Calculated properties

At the r²SCAN level, tetragonal ordered Sr0.5Ca0.5PdSi (P4mm, #99) shows a ρ(300 K) of 42.0 micro-ohm cm.
At the PBEsol level, tetragonal Y2AuCu3 (P4mm, #99) shows a ρ(300 K) of 19.8 micro-ohm cm.
At the r²SCAN level, TiMoGeSi3 (C2) shows a ρ(300 K) of 34.2 micro-ohm cm.
At the r²SCAN level, hexagonal ZrNiAl (P6_3/mmc, #194) shows a ρ(300 K) of 31.4 micro-ohm cm.